First-principles data

Ba-Hg compound BaHg<sub>5</sub> (P6/mmm, No. 191), (10-11) surface plane
functional: r2SCAN
work function: 3.48 eV

Mo-Tc compound Mo<sub>2</sub>Tc (I4/mmm, No. 139), (211) surface plane
functional: r²SCAN+rVV10
work function: 4.20 eV

(211) L12 Sn<sub>3</sub>La surface
functional: r2SCAN
work function: 3.63 eV

strontium hafnium sulfide SrHf<sub>3</sub>S<sub>6</sub> (C2/m, No. 12), (131) surface plane
functional: r²SCAN+rVV10
work function: 3.73 eV

yttrium rhenium aluminum carbide YRe<sub>2</sub>AlC (Cmcm, No. 63), (112) surface plane
functional: r2SCAN
work function: 4.13 eV

molybdenum phosphide Mo<sub>2</sub>P (P2<sub>1</sub>/m, No. 11), (011) surface plane
functional: r2SCAN
work function: 4.05 eV

scandium tungsten carbide ScW<sub>2</sub>C<sub>3</sub> (P6<sub>3</sub>/mmc, No. 194), (0001) surface plane
functional: PBEsol
work function: 2.86 eV

iron hafnium telluride FeHfTe (F-43m, No. 216), (110) surface plane, NSP calculation
functional: r2SCAN
work function: 3.58 eV